Simulation summary

Gd2S3-type scandium oxide by r2SCAN meta-GGA -> ΔEf -3.7 eV/atom; vs expt.: Sc2O3 (Ia-3): formation enthalpy -1908 kJ/mol
ZrNi4In (space group F-43m) by r2SCAN meta-GGA -> ΔEf -0.4 eV/atom